- a-GeS2, reaction S-S + HCl → S-Cl + H-S of one molecule with one S-S bond, at one 2.06 Å bond picked as typical, with the attacked S bonded to 1 S and 1 Ge, and the leaving S to 1 S and 1 Ge at an angle of 94° to the bond, before the molecule comes: r²SCAN+rVV10 (remark: a learned potential made the glass) atoms-in-molecules (AIM) charge on the S undergoing attack -0.33 e, Bader charge q(S) of the leaving atom -0.32 e